Calculated properties

* Co4AuSn5 [P4/mmm]: r2SCAN (remark: doubtful: two programs disagree under PBEsol) index of refraction at 589 nm 3.104, extinction coefficient κ (λ = 589 nm) 3.764, extinction coefficient κ (λ = 193 nm) 2.665
* Ge3Si2 [Imma]: r2SCAN volume per atom 22 Å³/atom